Simulation summary

Q: What does PET-OMat-S (machine-learned potential) give for AgCu2In (P-6m2)?
A: The formation energy per atom is 0.18 eV/atom.

Q: What does DFT (PBEsol) give for ScTi3Ru4 (Im-3m)?
A: The formation energy per atom is -0.69 eV/atom.

Q: What does DFT (PBEsol) give for In2AlPAs2 (I-4m2)?
A: The formation energy per atom is -0.27 eV/atom.

Task: estimate the DFT (PBEsol) result for HgBeS2 (R3m).
Answer: formation energy per atom -0.49 eV/atom

Q: What does DFT (PBEsol) give for CaMg2Bi2 (P-3m1)?
A: The formation energy per atom is -0.57 eV/atom.

Q: What does DFT (LDA) give for PbCdSe2 (R-3m) (remark: doubtful: it includes the strain energy of another functional's geometry)?
A: The formation energy per atom is -0.48 eV/atom.

Task: estimate the DFT (r2SCAN) result for WMoSi4 (Cmmm).
Answer: formation energy per atom -0.39 eV/atom

Q: What does optB88-vdW give for TaWSi4 (P4/mmm) (remark: doubtful: it includes the strain energy of another functional's geometry)?
A: The formation energy per atom is -0.24 eV/atom.